Computed values

crystal; system; functional; remark; reaction energy with each species adsorbed separately [eV]
dissociation of adsorbed HCOOH into adsorbed COOH and H on Br-precovered Mo(321) (6.3 Br atoms per nm²); 1.11 nm² cell; RPBE//rev-vdW-DF2; not checked against measurements; -0.73